Relaxed structures from a DFT study of interstitial C at the prismatic ⟨a⟩ edge dislocation in Co (P63/mmc)

They can include metastable forms and reference structures, such as a clean host or a free molecule. Learned potentials proposed many of the starting structures, and made any amorphous part.

The defect in the dipole's cell (CCo648, net moment 1070.6 μB), relaxed in RPBE with the first 424 atoms held:
649
Lattice="34.2018 0 0 1.196 26.1624 0 0 0 8.156" pbc="T T T"
Co 28.325 1.156 0.001
Co 30.947 1.248 0.001
Co 15.282 1.448 0.001
Co 33.582 1.363 0.001
Co 2.027 1.491 0.001
Co 4.681 1.609 0.001
Co 12.645 1.569 0.001
Co 7.336 1.68 0.001
Co 10.004 1.654 0.001
Co 24.433 3.286 0.001
Co 27.003 3.29 0.001
Co 29.584 3.343 0.001
Co 19.279 3.416 0.001
Co 32.184 3.433 0.001
Co 0.604 3.548 0.001
Co 16.681 3.523 0.001
Co 14.055 3.643 0.001
Co 3.256 3.677 0.001
Co 5.948 3.788 0.001
Co 8.689 3.794 0.001
Co 11.393 3.764 0.001
Co 20.625 5.539 0.001
Co 23.17 5.476 0.001
Co 25.712 5.454 0
Co 28.258 5.478 0
Co 30.814 5.542 0
Co 18.069 5.632 0.001
Co 33.387 5.639 0
Co 15.489 5.74 0.001
Co 1.791 5.756 0
Co 4.462 5.893 0
Co 12.86 5.859 0.001
Co 7.307 5.96 0.001
Co 10.089 5.976 0.001
Co 24.451 7.643 0
Co 26.961 7.641 0
Co 21.945 7.691 0.001
Co 29.471 7.686 0
Co 19.448 7.778 0.001
Co 31.973 7.774 0
Co 16.964 7.889 0.001
Co 34.456 7.896 0.001
Co 14.511 8.026 0.001
Co 2.693 8.055 0.001
Co 12.108 8.194 0.001
Co 5.075 8.252 0.001
Co 7.418 8.374 0.002
Co 9.756 8.363 0.001
Co 25.699 9.824 0
Co 28.177 9.848 0
Co 30.647 9.928 0
Co 33.101 10.05 0.001
Co 18.301 10.056 0.001
Co 1.332 10.203 0.001
Co 15.864 10.191 0.001
Co 13.442 10.341 0.001
Co 3.75 10.373 0.001
Co 6.172 10.517 0.001
Co 11.025 10.488 0.001
Co 8.597 10.565 0.001
Co 29.372 12.085 0
Co 31.811 12.207 0.001
Co 34.24 12.359 0.001
Co 2.466 12.515 0.001
Co 14.72 12.501 0.001
Co 4.905 12.645 0.001
Co 12.286 12.629 0.001
Co 7.365 12.718 0.001
Co 9.833 12.71 0.001
Co 32.974 14.515 0.001
Co 1.202 14.665 0.001
Co 3.648 14.791 0.001
Co 13.531 14.785 0.001
Co 6.114 14.875 0.001
Co 8.594 14.902 0.001
Co 11.071 14.87 0.001
Co 34.119 16.813 0.001
Co 2.369 16.935 0.001
Co 4.845 17.024 0.001
Co 12.322 17.026 0.001
Co 7.337 17.072 0.001
Co 9.833 17.072 0.001
Co 32.761 18.946 0.001
Co 1.031 19.062 0.001
Co 3.535 19.158 0.001
Co 6.054 19.223 0.001
Co 8.577 19.248 0.001
Co 11.097 19.229 0.001
Co 33.781 21.149 0.001
Co 2.163 21.256 0.001
Co 4.732 21.344 0.001
Co 7.291 21.399 0.001
Co 9.845 21.406 0.001
Co 12.396 21.365 0.001
Co 32.335 23.191 0.001
Co 34.966 23.315 0.001
Co 3.377 23.429 0.001
Co 5.975 23.517 0.001
Co 11.141 23.542 0.001
Co 8.561 23.56 0.001
Co 30.901 25.236 0.001
Co 33.546 25.354 0.001
Co 1.986 25.481 0.001
Co 4.62 25.599 0.001
Co 12.473 25.646 0.001
Co 7.243 25.683 0.001
Co 9.857 25.705 0.001
Co 29.657 0.562 2.04
Co 32.291 0.679 2.04
Co 0.731 0.806 2.04
Co 3.376 0.924 2.04
Co 13.939 0.867 2.04
Co 6.025 1.021 2.04
Co 8.662 1.047 2.04
Co 11.309 0.97 2.04
Co 25.718 2.604 2.04
Co 28.304 2.644 2.04
Co 30.901 2.732 2.04
Co 33.513 2.845 2.04
Co 15.352 2.922 2.04
Co 1.942 2.969 2.04
Co 12.724 3.042 2.04
Co 4.597 3.087 2.04
Co 10.064 3.137 2.04
Co 7.308 3.195 2.04
Co 21.884 4.802 2.04
Co 24.435 4.759 2.039
Co 26.988 4.764 2.04
Co 29.547 4.817 2.04
Co 19.329 4.884 2.04
Co 32.116 4.905 2.04
Co 0.498 5.011 2.04
Co 16.766 4.986 2.04
Co 3.113 5.12 2.04
Co 14.178 5.092 2.04
Co 5.794 5.2 2.04
Co 8.76 5.176 2.04
Co 11.54 5.184 2.04
Co 23.183 6.936 2.039
Co 25.704 6.915 2.039
Co 28.227 6.94 2.039
Co 20.671 6.998 2.04
Co 30.746 7.003 2.039
Co 18.172 7.089 2.04
Co 33.251 7.098 2.04
Co 1.523 7.213 2.04
Co 15.695 7.195 2.04
Co 3.937 7.349 2.04
Co 13.263 7.314 2.04
Co 10.896 7.438 2.04
Co 6.281 7.463 2.041
Co 8.582 7.479 2.041
Co 21.96 9.141 2.04
Co 24.448 9.093 2.039
Co 26.944 9.091 2.039
Co 29.437 9.137 2.039
Co 19.489 9.227 2.04
Co 31.914 9.225 2.04
Co 17.037 9.339 2.04
Co 34.367 9.346 2.04
Co 2.593 9.495 2.04
Co 14.605 9.47 2.04
Co 12.192 9.616 2.04
Co 5.001 9.655 2.04
Co 9.791 9.741 2.04
Co 7.399 9.761 2.041
Co 30.635 11.369 2.039
Co 33.081 11.494 2.04
Co 1.31 11.644 2.04
Co 15.879 11.634 2.04
Co 3.734 11.798 2.04
Co 13.454 11.774 2.04
Co 6.161 11.919 2.04
Co 11.028 11.897 2.04
Co 8.596 11.958 2.04
Co 31.818 13.644 2.04
Co 34.246 13.8 2.04
Co 2.472 13.952 2.04
Co 4.911 14.076 2.04
Co 7.362 14.142 2.04
Co 9.819 14.136 2.04
Co 12.267 14.062 2.04
Co 32.952 15.956 2.04
Co 1.183 16.109 2.04
Co 3.635 16.233 2.04
Co 6.105 16.314 2.04
Co 8.584 16.34 2.04
Co 11.061 16.309 2.04
Co 34.029 18.263 2.04
Co 2.308 18.386 2.04
Co 4.811 18.475 2.04
Co 7.321 18.523 2.04
Co 9.83 18.522 2.04
Co 12.336 18.475 2.04
Co 35.093 20.521 2.04
Co 3.465 20.619 2.04
Co 6.022 20.685 2.04
Co 8.568 20.71 2.04
Co 11.11 20.689 2.04
Co 33.674 22.612 2.04
Co 2.094 22.727 2.04
Co 4.695 22.818 2.04
Co 12.416 22.836 2.04
Co 7.276 22.873 2.04
Co 9.846 22.879 2.04
Co 32.25 24.669 2.04
Co 34.897 24.797 2.04
Co 3.33 24.912 2.04
Co 5.953 25.005 2.04
Co 8.555 25.049 2.04
Co 11.148 25.03 2.04
Co 13.756 24.95 2.04
Co 28.325 1.156 4.079
Co 30.947 1.248 4.079
Co 15.282 1.448 4.079
Co 33.582 1.363 4.079
Co 2.027 1.491 4.079
Co 4.681 1.609 4.079
Co 12.645 1.569 4.079
Co 7.336 1.68 4.079
Co 10.004 1.654 4.079
Co 24.433 3.286 4.079
Co 27.003 3.29 4.079
Co 29.584 3.343 4.079
Co 19.279 3.416 4.079
Co 32.184 3.433 4.079
Co 0.604 3.548 4.078
Co 16.681 3.523 4.079
Co 14.055 3.643 4.079
Co 3.256 3.677 4.079
Co 5.948 3.788 4.079
Co 8.689 3.794 4.079
Co 11.393 3.764 4.079
Co 20.625 5.539 4.079
Co 23.17 5.476 4.079
Co 25.712 5.454 4.078
Co 28.258 5.478 4.078
Co 30.814 5.542 4.078
Co 18.069 5.632 4.079
Co 33.387 5.639 4.078
Co 15.489 5.74 4.079
Co 1.791 5.756 4.078
Co 4.462 5.893 4.078
Co 12.86 5.859 4.079
Co 7.307 5.96 4.079
Co 10.089 5.976 4.079
Co 24.451 7.643 4.078
Co 26.961 7.641 4.078
Co 21.945 7.691 4.079
Co 29.471 7.686 4.078
Co 19.448 7.778 4.079
Co 31.973 7.774 4.078
Co 16.964 7.889 4.079
Co 34.456 7.897 4.079
Co 14.511 8.026 4.079
Co 2.693 8.055 4.079
Co 12.108 8.194 4.079
Co 5.075 8.252 4.079
Co 7.418 8.374 4.08
Co 9.756 8.363 4.079
Co 25.699 9.824 4.078
Co 28.177 9.848 4.078
Co 30.647 9.928 4.078
Co 33.101 10.05 4.079
Co 18.301 10.056 4.079
Co 1.332 10.203 4.079
Co 15.864 10.191 4.079
Co 13.442 10.341 4.079
Co 3.75 10.373 4.079
Co 6.172 10.517 4.079
Co 11.025 10.488 4.079
Co 8.597 10.565 4.079
Co 29.372 12.085 4.078
Co 31.811 12.207 4.079
Co 34.24 12.359 4.079
Co 2.466 12.515 4.079
Co 14.72 12.501 4.079
Co 4.905 12.645 4.079
Co 12.286 12.629 4.079
Co 7.365 12.718 4.079
Co 9.833 12.71 4.079
Co 32.974 14.515 4.079
Co 1.202 14.665 4.079
Co 3.648 14.791 4.079
Co 13.531 14.785 4.079
Co 6.114 14.875 4.079
Co 8.594 14.902 4.079
Co 11.071 14.87 4.079
Co 34.119 16.813 4.079
Co 2.369 16.935 4.079
Co 4.845 17.024 4.079
Co 12.322 17.026 4.079
Co 7.337 17.072 4.079
Co 9.833 17.072 4.079
Co 32.761 18.946 4.079
Co 1.031 19.062 4.079
Co 3.535 19.158 4.079
Co 6.054 19.223 4.079
Co 8.577 19.248 4.079
Co 11.097 19.229 4.079
Co 33.781 21.149 4.079
Co 2.163 21.256 4.079
Co 4.732 21.344 4.079
Co 7.291 21.399 4.079
Co 9.845 21.406 4.079
Co 12.396 21.365 4.079
Co 32.335 23.191 4.079
Co 34.966 23.315 4.079
Co 3.377 23.429 4.079
Co 5.975 23.517 4.079
Co 11.141 23.542 4.079
Co 8.561 23.56 4.079
Co 30.901 25.236 4.079
Co 33.546 25.354 4.079
Co 1.986 25.481 4.079
Co 4.62 25.599 4.079
Co 12.473 25.646 4.079
Co 7.243 25.683 4.079
Co 9.857 25.705 4.079
Co 29.657 0.562 6.118
Co 32.291 0.679 6.118
Co 0.731 0.806 6.118
Co 3.376 0.924 6.118
Co 13.939 0.867 6.118
Co 6.025 1.021 6.118
Co 8.662 1.047 6.118
Co 11.309 0.97 6.118
Co 25.718 2.604 6.118
Co 28.304 2.644 6.118
Co 30.901 2.732 6.118
Co 33.513 2.845 6.118
Co 15.352 2.922 6.118
Co 1.942 2.969 6.118
Co 12.724 3.042 6.118
Co 4.597 3.087 6.118
Co 10.064 3.137 6.118
Co 7.308 3.195 6.118
Co 21.884 4.802 6.118
Co 24.435 4.759 6.117
Co 26.988 4.764 6.118
Co 29.547 4.817 6.118
Co 19.329 4.884 6.118
Co 32.116 4.905 6.118
Co 0.498 5.011 6.118
Co 16.766 4.986 6.118
Co 3.113 5.12 6.118
Co 14.178 5.092 6.118
Co 5.794 5.2 6.118
Co 8.76 5.176 6.118
Co 11.54 5.184 6.118
Co 23.183 6.936 6.117
Co 25.704 6.915 6.117
Co 28.227 6.94 6.117
Co 20.671 6.998 6.118
Co 30.746 7.003 6.117
Co 18.172 7.089 6.118
Co 33.251 7.098 6.118
Co 1.523 7.213 6.118
Co 15.695 7.195 6.118
Co 3.937 7.349 6.118
Co 13.263 7.314 6.118
Co 10.896 7.438 6.118
Co 6.281 7.463 6.119
Co 8.582 7.479 6.119
Co 21.96 9.141 6.118
Co 24.448 9.093 6.117
Co 26.944 9.091 6.117
Co 29.437 9.137 6.117
Co 19.489 9.227 6.118
Co 31.914 9.225 6.118
Co 17.037 9.339 6.118
Co 34.367 9.346 6.118
Co 2.593 9.495 6.118
Co 14.605 9.47 6.118
Co 12.192 9.616 6.118
Co 5.001 9.655 6.118
Co 9.791 9.741 6.118
Co 7.399 9.761 6.119
Co 30.635 11.369 6.117
Co 33.081 11.494 6.118
Co 1.31 11.644 6.118
Co 15.879 11.634 6.118
Co 3.734 11.798 6.118
Co 13.454 11.774 6.118
Co 6.161 11.919 6.118
Co 11.028 11.897 6.118
Co 8.596 11.958 6.118
Co 31.818 13.644 6.118
Co 34.246 13.8 6.118
Co 2.472 13.952 6.118
Co 4.911 14.076 6.118
Co 7.362 14.142 6.118
Co 9.819 14.136 6.118
Co 12.267 14.062 6.118
Co 32.952 15.956 6.118
Co 1.183 16.109 6.118
Co 3.635 16.233 6.118
Co 6.105 16.314 6.118
Co 8.584 16.34 6.118
Co 11.061 16.309 6.118
Co 34.029 18.263 6.118
Co 2.308 18.386 6.118
Co 4.811 18.475 6.118
Co 7.321 18.523 6.118
Co 9.83 18.522 6.118
Co 12.336 18.475 6.118
Co 35.093 20.521 6.118
Co 3.465 20.619 6.118
Co 6.022 20.685 6.118
Co 8.568 20.71 6.118
Co 11.11 20.689 6.118
Co 33.674 22.612 6.118
Co 2.094 22.727 6.118
Co 4.695 22.818 6.118
Co 12.416 22.836 6.118
Co 7.276 22.873 6.118
Co 9.846 22.879 6.118
Co 32.25 24.669 6.118
Co 34.897 24.797 6.118
Co 3.33 24.912 6.118
Co 5.953 25.005 6.118
Co 8.555 25.049 6.118
Co 11.148 25.03 6.118
Co 13.756 24.95 6.118
Co 23.129 1.136 0
Co 25.723 1.117 0.001
Co 20.524 1.215 0
Co 17.907 1.326 0
Co 21.862 3.33 0.001
Co 20.754 9.938 0.001
Co 23.221 9.853 0.002
Co 24.464 12.021 0.005
Co 26.923 12.015 0.004
Co 22.015 12.098 0.003
Co 19.577 12.222 0.001
Co 17.148 12.364 0
Co 25.695 14.19 0.011
Co 28.125 14.24 0.007
Co 23.258 14.255 0.01
Co 20.827 14.381 -0.001
Co 30.551 14.361 0.003
Co 24.51 16.39 0.021
Co 26.892 16.397 0.019
Co 22.09 16.516 0.012
Co 29.287 16.503 0.007
Co 31.694 16.663 0.002
Co 25.732 18.69 0.039
Co 28.023 18.702 0.016
Co 30.358 18.81 0.002
Co 13.608 19.17 0
Co 22.752 20.997 0.022
Co 25.655 21.009 0.011
Co 28.476 20.975 0.001
Co 31.165 21.043 0.001
Co 20.062 21.094 0.004
Co 26.993 23.011 0.001
Co 29.683 23.079 0.001
Co 13.723 23.472 0
Co 28.262 25.156 0.001
Co 15.084 25.551 0
Co 23.454 18.589 0.116
Co 21.806 0.519 2.038
Co 24.42 0.461 2.039
Co 27.035 0.482 2.041
Co 19.189 0.623 2.038
Co 16.565 0.748 2.038
Co 23.137 2.623 2.039
Co 20.553 2.698 2.039
Co 17.96 2.803 2.039
Co 23.212 11.294 2.042
Co 25.69 11.26 2.042
Co 28.17 11.285 2.041
Co 20.751 11.38 2.041
Co 18.309 11.5 2.04
Co 24.453 13.45 2.047
Co 26.923 13.439 2.047
Co 21.997 13.535 2.042
Co 29.38 13.513 2.043
Co 19.561 13.665 2.039
Co 17.135 13.807 2.038
Co 14.705 13.942 2.039
Co 20.838 15.821 2.04
Co 30.538 15.783 2.043
Co 18.42 15.982 2.033
Co 15.981 16.112 2.037
Co 13.528 16.227 2.039
Co 29.223 17.903 2.048
Co 31.596 18.102 2.043
Co 19.776 18.152 2.016
Co 17.316 18.279 2.031
Co 14.832 18.389 2.036
Co 24.194 20.19 2.001
Co 21.393 20.323 2.04
Co 29.81 20.264 2.037
Co 18.768 20.429 2.023
Co 32.486 20.404 2.04
Co 16.201 20.536 2.033
Co 13.651 20.627 2.038
Co 22.886 22.415 2.041
Co 25.6 22.372 2.044
Co 28.329 22.376 2.039
Co 20.212 22.542 2.027
Co 31.019 22.482 2.04
Co 17.589 22.65 2.033
Co 14.995 22.753 2.037
Co 24.277 24.509 2.033
Co 26.945 24.491 2.043
Co 21.631 24.6 2.035
Co 29.597 24.554 2.04
Co 18.989 24.73 2.035
Co 16.366 24.847 2.037
Co 25.695 15.588 2.058
Co 28.119 15.639 2.051
Co 23.264 15.673 2.052
Co 24.565 17.783 2.107
Co 26.886 17.782 2.062
Co 22.17 17.962 2.051
Co 26.985 20.194 2.062
Co 20.053 21.094 4.035
Co 23.129 1.136 4.078
Co 25.723 1.115 4.078
Co 20.523 1.217 4.078
Co 17.907 1.327 4.078
Co 21.863 3.33 4.079
Co 20.754 9.938 4.079
Co 23.221 9.854 4.079
Co 24.464 12.024 4.083
Co 26.921 12.017 4.082
Co 22.015 12.101 4.08
Co 19.577 12.224 4.078
Co 17.148 12.363 4.078
Co 25.69 14.198 4.09
Co 28.123 14.241 4.086
Co 23.255 14.26 4.085
Co 20.828 14.39 4.079
Co 30.551 14.361 4.081
Co 18.404 14.536 4.075
Co 15.973 14.668 4.077
Co 24.493 16.407 4.109
Co 26.886 16.398 4.095
Co 22.091 16.538 4.074
Co 29.285 16.502 4.085
Co 19.678 16.701 4.069
Co 31.692 16.663 4.08
Co 17.244 16.83 4.074
Co 14.792 16.94 4.076
Co 23.397 18.73 4.057
Co 25.714 18.682 4.129
Co 28.014 18.693 4.093
Co 30.352 18.811 4.082
Co 21.002 18.856 4.068
Co 18.575 18.977 4.066
Co 16.102 19.081 4.072
Co 13.607 19.17 4.077
Co 22.742 20.983 4.052
Co 25.517 20.984 4.071
Co 28.489 20.963 4.08
Co 31.164 21.041 4.079
Co 17.494 21.189 4.069
Co 14.943 21.288 4.075
Co 24.22 23.029 4.078
Co 26.974 22.97 4.076
Co 21.541 23.125 4.075
Co 29.68 23.076 4.079
Co 18.907 23.261 4.07
Co 16.309 23.373 4.074
Co 13.723 23.473 4.078
Co 25.614 25.118 4.077
Co 28.255 25.144 4.078
Co 22.968 25.193 4.076
Co 20.335 25.304 4.075
Co 17.702 25.433 4.076
Co 15.084 25.552 4.077
Co 21.262 20.37 6.03
Co 21.806 0.519 6.117
Co 24.421 0.463 6.117
Co 27.036 0.484 6.116
Co 19.189 0.625 6.116
Co 16.563 0.751 6.117
Co 23.137 2.624 6.117
Co 20.553 2.698 6.118
Co 17.96 2.804 6.118
Co 23.212 11.293 6.12
Co 25.69 11.26 6.12
Co 28.17 11.285 6.119
Co 20.75 11.38 6.118
Co 18.308 11.498 6.117
Co 24.453 13.448 6.124
Co 26.922 13.439 6.124
Co 21.996 13.532 6.121
Co 29.38 13.514 6.12
Co 19.559 13.661 6.117
Co 17.133 13.805 6.116
Co 14.704 13.942 6.117
Co 25.689 15.591 6.133
Co 28.115 15.641 6.127
Co 23.252 15.668 6.128
Co 20.834 15.818 6.114
Co 30.536 15.784 6.121
Co 18.413 15.976 6.113
Co 15.978 16.111 6.115
Co 13.526 16.226 6.117
Co 24.54 17.777 6.134
Co 26.874 17.781 6.143
Co 22.147 17.936 6.083
Co 29.216 17.904 6.126
Co 19.736 18.138 6.105
Co 31.594 18.102 6.118
Co 17.303 18.28 6.11
Co 14.827 18.389 6.115
Co 26.986 20.193 6.115
Co 29.812 20.265 6.123
Co 18.751 20.439 6.103
Co 32.486 20.404 6.118
Co 16.192 20.537 6.112
Co 13.649 20.628 6.116
Co 22.883 22.43 6.102
Co 25.615 22.377 6.108
Co 28.329 22.377 6.118
Co 31.019 22.482 6.117
Co 20.183 22.56 6.109
Co 17.582 22.655 6.111
Co 14.992 22.754 6.115
Co 24.277 24.511 6.118
Co 26.946 24.494 6.113
Co 21.628 24.605 6.112
Co 29.597 24.554 6.117
Co 18.981 24.741 6.114
Co 16.363 24.849 6.115
Co 24.279 20.2 6.161
C 22.628 19.558 6.953
Co 21.045 18.869 8.134
Co 18.587 18.976 8.147
Co 17.497 21.189 8.147
Co 21.557 23.124 8.145
Co 18.405 14.537 8.154
Co 15.974 14.669 8.155
Co 19.685 16.706 8.15
Co 17.248 16.832 8.151
Co 14.794 16.94 8.155
Co 16.106 19.082 8.152
Co 14.943 21.287 8.154
Co 24.233 23.01 8.152
Co 18.91 23.26 8.151
Co 16.31 23.372 8.153
Co 25.616 25.124 8.154
Co 22.973 25.188 8.155
Co 20.335 25.303 8.153
Co 17.702 25.432 8.155

The defect in the perfect supercell (CCo256, net moment 421.1 μB), relaxed in RPBE with the first 40 atoms held:
257
Lattice="20.1267 0 0 10.0633 17.4302 0 0 0 8.156" pbc="T T T"
Co 7.548 1.453 0
Co 7.548 5.81 0
Co 11.321 7.989 0
Co 23.901 7.989 0
Co 15.095 10.168 0
Co 17.611 10.168 0
Co 20.127 10.168 0
Co 16.353 12.346 0
Co 18.869 12.346 0
Co 17.611 14.525 0
Co 7.548 2.905 2.039
Co 6.29 5.084 2.039
Co 8.805 5.084 2.039
Co 5.032 7.263 2.039
Co 7.548 7.263 2.039
Co 10.063 7.263 2.039
Co 13.837 9.441 2.039
Co 21.385 9.441 2.039
Co 17.611 11.62 2.039
Co 17.611 15.978 2.039
Co 7.548 1.453 4.078
Co 7.548 5.81 4.078
Co 11.321 7.989 4.078
Co 23.901 7.989 4.078
Co 15.095 10.168 4.078
Co 17.611 10.168 4.078
Co 20.127 10.168 4.078
Co 16.353 12.346 4.078
Co 18.869 12.346 4.078
Co 17.611 14.525 4.078
Co 7.548 2.905 6.117
Co 6.29 5.084 6.117
Co 8.805 5.084 6.117
Co 5.032 7.263 6.117
Co 7.548 7.263 6.117
Co 10.063 7.263 6.117
Co 13.837 9.441 6.117
Co 21.385 9.441 6.117
Co 17.611 11.62 6.117
Co 17.611 15.978 6.117
Co 2.526 1.457 -0.001
Co 5.038 1.456 0
Co 10.061 1.456 0
Co 6.294 3.634 0
Co 8.807 3.634 0
Co 16.349 3.641 0.001
Co 18.878 3.641 0.001
Co 5.036 5.813 0
Co 10.063 5.812 0
Co 12.578 5.814 0
Co 15.094 5.816 -0.001
Co 17.613 5.815 0
Co 20.132 5.816 0
Co 22.648 5.814 0
Co 6.292 7.988 0
Co 8.807 7.989 0
Co 13.837 7.991 0
Co 16.354 7.992 0
Co 18.871 7.992 0
Co 21.387 7.991 0
Co 7.55 10.165 -0.001
Co 10.066 10.165 0
Co 12.581 10.167 0
Co 22.644 10.167 0
Co 25.16 10.164 0
Co 8.809 12.34 -0.001
Co 11.326 12.343 0
Co 13.84 12.346 0
Co 21.384 12.345 0
Co 23.899 12.342 0
Co 26.416 12.339 -0.001
Co 10.07 14.517 0.002
Co 12.584 14.525 0.001
Co 15.099 14.526 0
Co 20.125 14.526 0
Co 22.64 14.524 0.001
Co 25.155 14.516 0.003
Co 11.335 16.707 0.001
Co 13.845 16.706 0
Co 16.357 16.705 0
Co 18.869 16.705 0
Co 21.38 16.706 0
Co 23.891 16.706 0.002
Co 1.276 0.73 2.038
Co 3.783 0.725 2.039
Co 6.29 0.726 2.039
Co 8.801 0.726 2.039
Co 11.309 0.725 2.039
Co 13.817 0.729 2.038
Co 16.289 0.761 1.988
Co 18.932 0.763 1.987
Co 2.521 2.908 2.038
Co 5.034 2.906 2.039
Co 10.06 2.906 2.039
Co 12.573 2.907 2.038
Co 15.082 2.917 2.038
Co 17.61 2.946 2.03
Co 20.14 2.919 2.038
Co 3.776 5.086 2.039
Co 11.318 5.085 2.039
Co 13.831 5.092 2.039
Co 16.347 5.095 2.039
Co 18.871 5.096 2.039
Co 21.389 5.093 2.039
Co 12.577 7.264 2.039
Co 15.092 7.268 2.038
Co 17.609 7.267 2.038
Co 20.126 7.269 2.039
Co 22.642 7.264 2.039
Co 6.288 9.438 2.039
Co 8.805 9.438 2.039
Co 11.322 9.439 2.039
Co 16.352 9.443 2.039
Co 18.867 9.443 2.039
Co 23.898 9.438 2.039
Co 7.546 11.614 2.039
Co 10.067 11.611 2.039
Co 12.582 11.615 2.039
Co 15.096 11.618 2.039
Co 20.123 11.618 2.039
Co 22.636 11.615 2.039
Co 25.151 11.61 2.039
Co 8.809 13.782 2.039
Co 11.329 13.788 2.04
Co 13.84 13.795 2.039
Co 16.353 13.796 2.039
Co 18.864 13.796 2.039
Co 21.377 13.795 2.039
Co 23.889 13.788 2.04
Co 26.408 13.78 2.039
Co 27.672 15.905 1.989
Co 10.099 15.957 2.03
Co 12.591 15.974 2.039
Co 15.1 15.974 2.039
Co 20.119 15.974 2.039
Co 22.627 15.973 2.04
Co 25.119 15.955 2.03
C 17.611 0.001 3.058
Co 2.531 1.458 4.077
Co 5.04 1.456 4.078
Co 10.059 1.457 4.078
Co 12.568 1.457 4.077
Co 15.06 1.473 4.087
Co 17.613 1.525 4.129
Co 20.165 1.475 4.086
Co 3.782 3.636 4.078
Co 6.294 3.634 4.078
Co 8.806 3.634 4.078
Co 11.319 3.635 4.078
Co 13.831 3.642 4.077
Co 16.349 3.65 4.078
Co 21.397 3.642 4.077
Co 18.877 3.651 4.078
Co 5.036 5.812 4.078
Co 10.063 5.812 4.078
Co 12.576 5.815 4.078
Co 15.092 5.82 4.078
Co 17.613 5.817 4.078
Co 20.134 5.82 4.078
Co 22.649 5.815 4.078
Co 6.292 7.988 4.078
Co 8.807 7.987 4.078
Co 13.836 7.992 4.078
Co 16.354 7.993 4.078
Co 18.871 7.993 4.078
Co 21.387 7.992 4.078
Co 7.55 10.163 4.078
Co 10.066 10.162 4.078
Co 12.582 10.166 4.078
Co 22.644 10.166 4.079
Co 25.159 10.161 4.078
Co 8.812 12.335 4.078
Co 11.328 12.338 4.078
Co 13.841 12.345 4.078
Co 21.383 12.345 4.079
Co 23.897 12.338 4.078
Co 26.414 12.334 4.078
Co 10.078 14.513 4.078
Co 12.586 14.524 4.079
Co 15.099 14.525 4.078
Co 20.124 14.525 4.079
Co 22.637 14.522 4.079
Co 25.146 14.511 4.079
Co 27.676 14.484 4.088
Co 11.342 16.702 4.079
Co 13.85 16.706 4.078
Co 16.357 16.705 4.078
Co 18.868 16.705 4.078
Co 21.375 16.705 4.078
Co 23.883 16.7 4.079
Co 26.354 16.668 4.129
Co 28.997 16.67 4.128
Co 1.268 0.725 6.115
Co 3.778 0.725 6.117
Co 6.289 0.725 6.117
Co 8.802 0.726 6.117
Co 11.313 0.725 6.117
Co 13.824 0.723 6.115
Co 16.336 0.733 6.128
Co 18.883 0.734 6.13
Co 2.518 2.907 6.116
Co 5.033 2.905 6.117
Co 10.06 2.905 6.117
Co 12.575 2.905 6.116
Co 15.089 2.914 6.115
Co 17.609 2.926 6.132
Co 20.13 2.915 6.115
Co 3.774 5.085 6.117
Co 11.318 5.084 6.117
Co 13.833 5.088 6.117
Co 16.349 5.091 6.117
Co 18.869 5.092 6.118
Co 21.386 5.088 6.117
Co 12.577 7.263 6.117
Co 15.092 7.266 6.117
Co 17.608 7.266 6.117
Co 20.125 7.266 6.117
Co 22.641 7.263 6.117
Co 6.288 9.439 6.117
Co 8.805 9.439 6.117
Co 11.321 9.439 6.117
Co 16.352 9.442 6.117
Co 18.867 9.442 6.117
Co 23.898 9.439 6.117
Co 7.546 11.616 6.117
Co 10.065 11.615 6.117
Co 12.581 11.616 6.117
Co 15.095 11.618 6.117
Co 20.123 11.618 6.118
Co 22.637 11.617 6.117
Co 25.153 11.614 6.118
Co 8.81 13.789 6.116
Co 11.326 13.792 6.118
Co 13.839 13.795 6.118
Co 16.352 13.797 6.117
Co 18.865 13.797 6.117
Co 21.378 13.795 6.118
Co 23.892 13.792 6.118
Co 26.407 13.789 6.117
Co 10.081 15.965 6.133
Co 12.586 15.974 6.119
Co 15.098 15.975 6.117
Co 20.121 15.975 6.117
Co 22.632 15.974 6.118
Co 25.137 15.965 6.133
Co 27.673 15.96 6.128
Co 15.078 1.464 8.14
Co 17.613 1.47 8.143
Co 20.149 1.465 8.14
Co 27.676 14.504 8.141
Co 26.402 16.696 8.143
Co 28.948 16.697 8.145
Co 12.572 1.456 8.155
Co 3.781 3.635 8.155
Co 11.32 3.635 8.155
Co 13.833 3.638 8.155
Co 21.393 3.638 8.155
